Calculated properties

Q: What does PET-OMat-S (machine-learned potential) give for Si incorporated on the Al sublattice in Ag2GaAlO4 (P-3m1) (site fraction 1/4)?
A: The ΔE_sub is 1.65 eV.

Q: What does PBE give for a film with its surfaces parallel to the (010) planes of chromium arsenide (thickness t ≈ 7 Å)?
A: The magnetic moment per atom is 1.38 Bohr magnetons per atom.

Task: estimate the PBEsol result for Sb incorporated on the Zn sublattice in ZnCo2S4 (I41/amd) (site fraction 1/4) (remark: doubtful).
Answer: total spin moment per cell 0.388 μ_B and maximum spin magnetic moment on a single atom 0.036 μ_B

Task: estimate the PBEsol result for RuCoSi2 (P21).
Answer: magnetic moment per atom 0.19 Bohr magnetons per atom

Task: estimate the PBE result for ordered Hf0.8Zr0.2N (Immm).
Answer: average DOS within approximately ±0.2 eV of the Fermi level 0.297 states/eV per atom

Q: What does WC give for rhombohedral lanthanum aluminate?
A: The formation enthalpy is -3.51 eV per atom.
As measured, it has a formation enthalpy of -3588 kJ/mol for La2Al2O6 (298 K).

Q: What does PBE+rVV10L give for Ta2NbC3 (Immm) (remark: doubtful: it includes the strain energy of another functional's geometry)?
A: The formation enthalpy is -0.65 eV per atom.

Q: What does PBEsol give for TiAuAg2 (P4/mmm)?
A: The unit cell dimension a is 3.363 Å, the c lattice constant is 5.918 Å, the density is 11.42 g cm⁻³, the mean distance to the closest neighbouring atom is 2.800 Å and the smallest interatomic separation is 2.799 Å.

Q: What does r²SCAN+rVV10 give for a sheet of WSTe (Pm) (1 layer) (remark: doubtful)?
A: The vacuum work function is 4.54 eV.

Task: estimate the r2SCAN result for a (010)-oriented surface of ordered LiCl0.75Br0.25 (C2/m) (3.6 Å thick).
Answer: EA 1.40 eV

Task: estimate the vdW-DF-C09 result for Ni incorporated on the Fe sublattice in ScBi2FeO6 (R3) (site fraction 1/4).
Answer: computed largest gap near EF 0.480 eV and computed energy of the lowest unoccupied state relative to the highest occupied state 0.000 eV

Task: estimate the PBE result for a neutral Si vacancy defect (site 5 of 7) in ordered Sn0.0625Si0.4375Ge0.5 (P1) (32-atom host supercell, chemical potentials taken from the elemental phases) (remark: doubtful).
Answer: E_f 2.49 eV

Task: estimate the PBEsol+D3 result for a neutral As vacancy (next to 2 Al and 2 Ga) in Ga3AlAs2Sb2 (Pmm2) (32-atom cell, from the pure elements) (remark: doubtful: it includes the strain energy of another functional's geometry).
Answer: E_f 3.40 eV

Task: estimate the PBE+D3(BJ) result for As substituting for C (next to 3 Si) in GeSiC2 (P3m1) (1 in 18) (remark: doubtful).
Answer: c lattice constant 6.671 Å and ΔV_atom/V_atom 1.958 %

Q: What does SevenNet-l3i5 (machine-learned potential) give for a (010)-oriented surface of dimolybdenum carbide (Pbcn) (12.1 Å thick)?
A: The surface energy γ is 3.19 J/m².

Q: What does HSE06@PBE give for the (010) surface of MgCdZnO3 (Cm) (10.0 Å film)?
A: The computed E_gap is 2.85 eV.